Simulation summary

## hydroxylated α-Al2O3(0001) surface (15.3 bridging OH/nm²), etch step *Al + *OH + HF(g) + HF(g) → *Al-F + HF(g) + H2O(g) (HF turning OH into H2O, with a second HF as the proton's relay), 1.37 nm² slab cell
ωB97M-V//r²SCAN+rVV10 results
remark: not checked against measurements; a better way to the gas may need less; a surface atom is also pulled from its site
desorption energy of both gaseous products: 2.21 eV

## α-cristobalite SiO2(101) with 4.9 NH2 per nm², etch step (*O)SiF3 + HF(g) + NH3(g) → *OH + NH3(g) + SiF4(g) (HF breaking the last Si-O back bond, with NH3 as the proton's relay; once the site has reacted with 2 HF), A_cell = 1.63 nm²
HSE06-D3(BJ)//r²SCAN+rVV10 results
remark: not checked against measurements; a better way to the gas may need less; the surface is metastable, as it has a lower form
desorption energy of both gaseous products: 1.19 eV

## a-Ta2O5 (4.7 OH/nm²), etch step *Ta + *OH + HCl(g) + H2O(g) → *Ta-Cl + H2O(g) + H2O(g) (HCl turning OH into H2O, with H2O as the proton's relay), before the step the site Ta has bonds to O of 1.90, 1.90, 1.90, 2.04, 2.09 and 2.10 Å, 1.27 nm² slab cell
rev-vdW-DF2//r²SCAN+rVV10 results
remark: not checked against measurements; a better way to the gas may need less; one patch of a glass that a learned potential made; the surface is metastable, as it has a lower form
desorption energy of both gaseous products: 1.76 eV

## hydroxylated m-HfO2 (001) surface, bridging OH density 7.6 nm⁻², etch step *Hf + *OH + HF(g) + NH3(g) → *Hf-F + H2O(g) + NH3(g) (HF turning OH into H2O, with NH3 as the proton's relay), 1.06 nm² slab cell
HSE06-D3(BJ)//r²SCAN+rVV10 results
remark: not checked against measurements; a better way to the gas may need less; the product is barely a minimum
desorption energy of both gaseous products: 2.02 eV